Computed values

cinnabar-type CdTe (10-10), 17.0 Å thick film | DFT (PBEsol) | E_surf: 0.48 J m-2